{"formula": "rutile titanium(IV) oxide", "case": "copper atom occupying a titanium lattice site (CuTi), charge -1, spin 1, about D2h symmetry, nucleus: O with 2 Ti at 1.90 to 1.92 Å and 1 Cu at 1.99 Å, 1.99 Å from the atom with the most spin, mean of 4 alike", "xc": "HSE06", "¹⁷O Fermi contact term [MHz]": -25.7, "¹⁷O anisotropic HFCC A_aniso (A∥ = A_iso + 2A_aniso) [MHz]": -12.9, "¹⁷O quadrupolar coupling constant CQ [MHz]": -3.95, "η_EFG": 0.70, "net spin within the atom's Voronoi cell [electrons]": 0.151, "s-projected spin magnetization within the atom's PAW sphere [electrons]": 0.007}
{"formula": "Si(111) terminated with 1 ML H (one per top Si atom) and loaded with 3.5 HF/nm²", "case": "removal of one surface atom as SiF2(g), 1.15 nm² cell", "xc": "RPBE//r2SCAN+rVV10", "remark": "not checked against measurements; a rebuilt layer, which a real surface needn't reach; an upper bound", "energy of removal at the most favourable site found, using surface ligands where any are needed [eV]": 1.63}